Simulation summary

| Formula | Symmetry | Case | Method | Remark | Result |
|---|---|---|---|---|---|
| tetragonal Ca2CuSbO4 | P4/mmm | at a pressure of 15 GPa | MACE-MPA-0 (machine-learned potential) | - | volume 12.2 Å³ per atom |
| HfNbTi2O8 | Cmm2 | - | SevenNet-0 (machine-learned potential) | - | bulk modulus 200 GPa |
| trigonal InAl2BP4 | P3m1 | - | PET-OMAD-S (machine-learned potential) | - | lowest optical phonon at the zone centre (negative if imaginary) 49.34 cm⁻¹ |
| Ru11Rh | Amm2 | - | r²SCAN | - | lattice constant a 8.529 Å; lattice constant b 2.702 Å; lattice constant c 14.06 Å; density 12.45 g/cm³; mean distance to the nearest neighbour 2.632 Å; shortest distance from Rh to its first shell of neighbours 2.660 Å |
| orthorhombic lithium iron zinc arsenide LiFe2ZnAs2 | Pmma | +2% biaxial (001) strain at constant perpendicular cell length | DFT-LDA | - | density of states within about 0.4 eV of the Fermi level 0.570 states/eV per atom |
| cubic intermetallic TiWCo4 | F-43m | - | SCAN | - | density of states within about 0.2 eV of the Fermi level 0.790 states/eV per atom; spin polarisation near the Fermi level 9.47 %; largest spin moment on one atom 1.487 μB |
| MgHg4S5 | I-4 | +1.5% uniaxial strain along [110] | GGA-PBEsol | - | energy relative to the unstrained cell 0.606 meV/atom; uniaxial stress, positive in tension 0.542 GPa |
| trigonal ZrTiS2Se2 | P3m1 | - | LAK | doubtful: the gap is so narrow that the bands may be inverted | mean electron mass 0.60 electron masses |